Computed values

Calculations on Mg1 Sn2 Y1 (No. 123) with DFT (r2SCAN) yield an ε″ (interband, 0.5 eV) of 62, an ε″ (interband, 0.75 eV) of 57, an ε″ (interband, 1 eV) of 30, an ε″ (interband, 1.25 eV) of 26, an ε″ (interband, 1.5 eV) of 16 and an ε″ (interband, 2 eV) of 14.